Computed values

When the transition state for diffusion of B into the Rh(111) surface (1.8 B atoms/nm², between its most stable site up to 2.15 Å deep and that 2.15 to 4.3 Å deep) is calculated with rev-vdW-DF2, the vibrational frequency of B in the fixed host (lower of two modes across the path) is 827 cm⁻¹ and the vibrational frequency of B in the fixed host (higher of two modes across the path) is 829 cm⁻¹.
When the dipolar dissociation (DD) channel e⁻ + WO(NH2) → O⁻ + [W(NH2)]⁺ + e⁻ (gas phase) is calculated with PBE0-D3(BJ)//ωB97X-D3(BJ) (remark: not checked against measurements), the thermochemical threshold energy at 0 K is 12.67 eV.
We ran LAK on r2SCAN geometries on an O atom (bonded to 1 In, 2 Ga and 1 Zn; 3.34 Å from the defect) at interstitial H (charge -1; as a hydroxyl; nearest metals Ga at 2.4 Å, In at 2.4 Å, Zn at 2.5 Å, Zn at 2.7 Å and In at 3.1 Å) in amorphous In-Ga-Zn-O (In:Ga:Zn = 2:2:1) (remark: such values missed their lab check; a learned potential made the glass; metals trap two of the electrons, and in HSE06 such forms are almost never as stable as charge +1; includes a lasting rearrangement of the glass) and found that its quadrupole coupling C_Q of ¹⁷O is -2.51 MHz.
When the complex formed by a C monovacancy and H at an interstitial site in 4H-silicon carbide (lowest-energy structure taken separately for each charge) is calculated with HSE06 hybrid DFT (remark: not checked against measurements), the lowest principal value of the elastic dipole (positive if it expands the crystal) (charge +3, Fermi level at the valence band top) is -1.8 eV, the middle principal value of the elastic dipole (positive if it expands the crystal) (charge +3, Fermi level at the valence band top) is 7.3 eV and the highest principal value of the elastic dipole (positive if it expands the crystal) (charge +3, Fermi level at the valence band top) is 9.1 eV.